HSE06 run on orthorhombic Ni5Ge in Cmmm finished: calculated VBM–CBM gap = 0.00 eV